Simulation summary

| compound | symmetry | case | functional | result |
|---|---|---|---|---|
| ZrMoCSn | Pmm2 | - | DFT-PBEsol | theoretical density 7.085 g/cm^3; average nearest-neighbor distance ⟨dNN⟩ 2.244 Å; cell parameter a 3.095 Å; unit cell dimension b 3.118 Å; unit-cell edge length c 7.720 Å; mean bond length between the Zr site and its 4 nearest neighbours 2.905 Å |
| MgZnO2 | P3m1 | - | DFT-PBE | cell volume per atom 12.3 Å³/atom |
| TiV2NbO8 | Pm | -3% strain applied along the [001] axis | DFT-PBEsol | magnetization M 0.21 μ_B/atom |
| WSiC2 | P63mc | - | DFT (LDA) | cell volume per atom 11.3 Å³/atom |